Calculated properties

[PBEsol+DMFT] Ti4Ta3NbC8 (P-1, triclinic), neutral vacant Ti site (Va(Ti)) (site 2 of 2), 32-atom cell: largest persistent d-electron local moment in the paramagnet = 0.058 μB, largest instantaneous d-shell moment m_inst = 1.641 μB
[r2SCAN] SnCdSe2 (P4/mmm), (110) surface, 11.6 Å film: D(E) averaged from about 0.2 eV below to about 0.2 eV above E_F = 0.164 states/eV per atom
[r2SCAN] La2Rh4AuAs3 (P-4m2, tetragonal), neutral vacant As site (Va(As)) (4-fold site), 30-atom cell, from the pure elements: E_form = 1.88 eV
[r2SCAN] Ir7SbSi10 (Cm), close pair (remark: doubtful: the reference from which the result counts may be unsound): pair interaction energy E_int (negative values indicate attraction) = -0.804 eV
[r2SCAN] weberite-type Na2Te2O7: a-axis length = 7.251 Å, lattice constant b = 10.12 Å, unit-cell parameter c = 7.460 Å
[r2SCAN] Zn4S3Se (R3m): a-axis length = 3.860 Å, unit-cell parameter c = 37.83 Å
[PBEsol] Ni4MnFe3 (I4/mmm, tetragonal): magnetic moment = 1.47 Bohr magnetons per atom
[HSE06] LaYPdCu (F-43m, cubic), (110)-oriented surface, 5.0 Å film: D(E) averaged from about 0.2 eV below to about 0.2 eV above E_F = 0.648 states/eV per atom